- monoclinic InGaZnO$_{4}$ (indium gallium zinc oxide) in P2/m, W dopant on an In site (W$_{In}$), Ga and Zn ordered in rows, charge +2, spin 1/2, on the In site with 6 O at a mean 2.19 Å, about Ci symmetry, nucleus: W with 6 O at 1.92 to 2.04 Å, part of the defect and with the most spin: HSE06 (remark: transition-metal guests' couplings missed their lab check; sensitive to the k-mesh; the orbital term is left out, and may be large; the isotropic part lacks core polarization; in a test radical the isotropic part was over 25% off the all-electron value) axial hyperfine parameter b for ¹⁸³W (with A∥ = a + 2b) -33.0 MHz
- cubic C (carbon) in Fd-3m, Rh at a substitutional site (Rh$_{C}$), charge 0, spin 1/2, about C3v symmetry, nucleus: C with 4 C at 1.52 to 1.55 Å, 2.26 Å from the atom with the most spin, mean of 3 alike: PBEsol on HSE06 geometries isotropic ¹³C hyperfine coupling constant 38.4 MHz, ¹³C anisotropic hyperfine parameter b (A∥ = a + 2b) 2.99 MHz, Voronoi spin population of the atom 0.029 electrons
- OH/H-terminated Si(100)-(2×1) (one of each per dimer, all OH on the same side of the dimer row), C atom (in C12H31MoN4; bonded to 3 H and N; C-N 1.47 Å; one of 2 alike) of reacted Mo(NtBu)2(NMe2)2 (turned into C12H31MoN4 (with H from the slab, on O)), coverage = 0.42/nm2: HSE06 ΔSCF on r2SCAN+rVV10 geometries (remark: not checked against measurements; the surface is metastable, as it has a lower form; other products may be lower) C 1s CLS vs. C bonded to 3 H and N in gaseous Mo(N-t-Bu)2(NMe2)2 -0.78 eV
- O dangling bond (backed by two Al) with Cl in place of the O near the interface of amorphous Al2O3 on monolayer WSe2, a-Al$_{2}$O$_{3}$ side of interface 1, d = 1.3 Å: HISS (remark: one site in one model; the defect moves or rebonds away from this site; includes a wider rearrangement of the stack; not checked against measurements) passivation reaction energy (negative if exothermic) exchanging atoms with Cl2 molecules and O2 molecules (Fermi level at mid-gap of monolayer WSe2) 1.80 eV